Computed values

Within r2SCAN with the coupling to phonons, La2CuGe3 in P-6m2 is found to have an electronic heat capacity coefficient calculated with r2SCAN, after any correction for spin-orbit interaction of 9.97 mJ/(mol K²). Within strained cells' levels (r2SCAN, without spin-orbit coupling), Sr2Ge in Fm-3m (temperature: 600, bands: hse06, carriers: electrons, doping: 19) is found to have an electron deformation potential of 3.0 eV. Ti2TaC3 in P-3m1 was studied in r²SCAN, where its electrical resistivity due to phonon scattering at room temperature in the direction of highest conductivity, calculated with r²SCAN equals 15.01 μΩ cm, its maximum-to-minimum directional resistivity ratio from the r²SCAN functional equals 1.13, its phonon contribution to the resistivity at 77 K (Ziman formula, r2SCAN meta-GGA) equals 1.25 μΩ cm, its phonon-limited (1/ρ)(dρ/dT) at room temperature from r2SCAN equals 0.483 % per K, its τ_Drude (300 K, r2SCAN) equals 10.1 fs and its Drude plasma frequency calculated with r2SCAN equals 5.47 eV. Within revTPSS, VCrMn2Fe2Ge2 in R3m is found to have a mass density of 8.68 g/cm^3 and a N(EF) of 0.64 per eV per atom. Within r2SCAN+rVV10, Na2SnCl4 in Fmm2 is found to have a signed distance to the hull of all other phases (positive above) of 44 meV per atom. Within HSE06, CsAuSiTe3 in P2_13 is found to have a calculated E_gap of 1.77 eV. Within r²SCAN, CuBe2BS4 in I-4 is found to have an incompressibility of 109 GPa. ZnMn3O7 in P6_3 was studied in HSE06, where its calculated E_gap equals 3.33 eV.